Calculated properties

Hf₂TiS₆ (C2/m, monoclinic) by rVV10 (remark: doubtful) => lowest Γ-point phonon frequency excluding acoustic modes (imaginary reported as negative) -82.46 1/cm
Sn2GeSTe2 (P3m1), at 8 GPa by PBEsol => lowest Γ-point phonon frequency excluding acoustic modes (imaginary reported as negative) 75.63 1/cm
Ba₂Ag (I4/mmm, tetragonal) by MACE-MPA-0 (machine-learned potential) => lowest Γ-point phonon frequency excluding acoustic modes (imaginary reported as negative) 45.28 1/cm
MgHg₂ZnS₄ (R3m, rhombohedral) by PET-OMAD-S (machine-learned potential) => lowest Γ-point phonon frequency excluding acoustic modes (imaginary reported as negative) 22.38 1/cm
Zr₂MoIn (P4/mmm, tetragonal) by PET-OMat-S (machine-learned potential) => lowest Γ-point phonon frequency excluding acoustic modes (imaginary reported as negative) 107.7 1/cm
CaLaPt₂Zn₂ (P3̄m1, trigonal), on the lattice of SrLaPt2Zn2 by PBEsol => lowest Γ-point phonon frequency excluding acoustic modes (imaginary reported as negative) 50.63 1/cm
ε-TiO, -0.8% biaxial strain in the (10-10) plane by r2SCAN => lowest Γ-point phonon frequency excluding acoustic modes (imaginary reported as negative) 257.0 1/cm
Ca2Ag3 (P-3m1) by WC => lowest Γ-point phonon frequency excluding acoustic modes (imaginary reported as negative) 69.53 1/cm
K₂MgZnAs₂ (P4̄m2, tetragonal) by PBEsol => lowest Γ-point phonon frequency excluding acoustic modes (imaginary reported as negative) 93.24 1/cm
SrCuAs (P63/mmc) by LDA => lowest Γ-point phonon frequency excluding acoustic modes (imaginary reported as negative) 82.56 1/cm
CaCd₃O₄ (Pmmm, orthorhombic) by MACE-MPA-0 (machine-learned potential) => lowest Γ-point phonon frequency excluding acoustic modes (imaginary reported as negative) 87.83 1/cm
Ce₂N₂S (P3̄m1, trigonal), on the lattice of Ce2N2Se by HSE06 => lowest Γ-point phonon frequency excluding acoustic modes (imaginary reported as negative) 107.1 1/cm
HfTiSe₂Te₂ (P3̄m1, trigonal) by HSE06+D3(BJ) => lowest Γ-point phonon frequency excluding acoustic modes (imaginary reported as negative) 36.49 1/cm
orthorhombic NiGe (Pnma, orthorhombic), -3% biaxial strain in the (001) plane, other dimensions held by HSE06 => lowest Γ-point phonon frequency excluding acoustic modes (imaginary reported as negative) 115.5 1/cm
weberite-type La3TaO7 (Cmcm), -1% uniaxial strain along [100] by r2SCAN => lowest Γ-point phonon frequency excluding acoustic modes (imaginary reported as negative) -32.91 1/cm, average electronic part of the relative permittivity 4.474, directionally averaged long-wavelength refractive index 2.115
LiHfIrSn (F-43m) by PET-OMat-S (machine-learned potential) => lowest Γ-point phonon frequency excluding acoustic modes (imaginary reported as negative) 138.6 1/cm